Simulation summary

According to PBEsol, orthorhombic Ag$_{3}$SiTe$_{4}$ (Pmn2$_{1}$) has a K$_{0}$ of 50 GPa. According to r2SCAN, a palladium dopant on a boron site in hexagonal magnesium boron nitride (on 1 of 8 sublattice sites) has a ΔE$_{sub}$ of 5.84 eV. According to r2SCAN, a neutral niobium monovacancy (site 1 of 5) in tetragonal SnZnNb$_{14}$ (P4/mmm) (32 atoms/cell) has a mean outward displacement of first-shell atoms from the defect site of -0.111 Å and a largest host-atom relaxation distance of 0.157 Å. According to HSE06, a sulfur dopant on a nitrogen site (site 3 of 7) in monoclinic Al$_{3}$Ga$_{3}$ScN$_{7}$ (Cm) (on 1 of 21 sublattice sites) has a ΔE$_{sub}$ of 2.31 eV. According to SevenNet-l3i5 (machine-learned potential), orthorhombic InMo$_{5}$V$_{6}$ (Immm) has a heat of formation of -0.05 eV per atom. According to r²SCAN+D4, a free-standing 2D crystal of rhombohedral CaPS$_{3}$ (R$\bar{3}$) (3 ML) has a cleavage energy E$_{cl}$ of 0.20 J/m^2. According to PBEsol, neutral lanthanum on the calcium site in rhombohedral LaCaPTe (R3m) (28-atom cell, μ$_{i}$ = μ$_{i}$(pure element)) (remark: doubtful) has a formation enthalpy of -0.50 eV. According to PBEsol, a (001) thin film of caesium borohydride (thickness ≈ 14 Å, indices referred to the ordered cell) has a lattice constant a of 5.099 Å and a vertical distance between the top and bottom atoms of 12.21 Å. At the WC level, a cobalt dopant on a ruthenium site in tetragonal Sn$_{2}$NiRuTa$_{2}$ (I$\bar{4}$2d) (on 1 of 4 sublattice sites) (remark: doubtful: it includes the strain energy of another functional's geometry) shows a ΔE$_{sub}$ of 0.16 eV. According to optB88-vdW, Ga substituting for Pd (site 2 of 2) in Pd2Al (Pnma) (1 in 16) has an average DOS within approximately ±0.4 eV of the Fermi level of 0.278 states/eV per atom. According to r2SCAN, a bismuth dopant on a tin site in monoclinic Sn$_{2}$In$_{2}$AgAu$_{7}$ (C2/m) (on 1 of 4 sublattice sites) has a lattice constant a of 5.643 Å, a b lattice parameter of 5.646 Å, a lattice parameter c of 17.29 Å, a mean distance between the dopant and its 5 nearest neighbours of 2.860 Å and a relative change in volume per atom of 1.127 %. At the r²SCAN+D3(BJ) level, an antimony dopant on a sulfur site (site 7 of 7) in monoclinic VMo$_{3}$S$_{7}$Te (Pm) (on 1 of 14 sublattice sites) shows an average DOS within approximately ±0.4 eV of the Fermi level of 0.332 states/eV per atom.